We ran GGA-PBEsol on Ni incorporated on the Mn sublattice (Ni<sub>Mn</sub>) in TiMnO<sub>3</sub> (R3c) (substituted fraction x = 1/8) and found that its net spin magnetic moment per cell is 3 μ_B and its largest on-site spin moment is 4.143 μ_B.
When Br substituting for Se in trigonal Se (P3221) (1 in 27) is calculated with PBE+D3(BJ) (remark: doubtful), the net spin magnetic moment per cell is 0.185 μ_B and the largest on-site spin moment is 0.018 μ_B.
We ran GGA-PBEsol on the neutral Ba vacancy (V<sub>Ba</sub>) in tetragonal perovskite TiBaO<sub>3</sub> (-2.4% biaxial strain in the (001) plane, 30-atom supercell) (remark: doubtful) and found that its net spin magnetic moment per cell is 0.211 μ_B and its largest on-site spin moment is 0.099 μ_B.
When the neutral Ge vacancy (V<sub>Ge</sub>) in Ge<sub>3</sub>Si<sub>3</sub>N<sub>8</sub> (P-6) (28-atom supercell) is calculated with optB86b-vdW, the net spin magnetic moment per cell is 3.921 μ_B and the largest on-site spin moment is 0.577 μ_B.